r²SCAN+rVV10 with HSE06 band edges gives NiB(010) (Cmcm) on ScPdSb(100) (F-43m) (remark: this method failed a lab check: a barrier's change between two metals on one substrate) an electron barrier of 0.527 eV and a hole barrier of -0.127 eV.
r²SCAN+rVV10 with HSE06 band edges predicts that a PbS(110) (Fm-3m)/CdS(110) (F-43m) heterostructure, lattice match 2 has a valence offset (film less substrate) of 1.43 eV and a conduction offset (film less substrate) of -0.232 eV.
r²SCAN+rVV10 gives MoSi2(001) (I4/mmm) grown on BaSiF6(10-10) (R-3m) (remark: this method failed a lab check: work of separation) a work of separation of 0.313 J/m².
a dielectric-dependent hybrid with spin–orbit coupling gives LaGaxSc1−xO3 (x = 0.75)/AgTaO3 (substrate: SrHf0.5Ge0.5O3(001)) a hole barrier from the first layer into the second of -0.656 eV, a calculated first layer's gap of 6.44 eV and a calculated second layer's gap of 3.29 eV.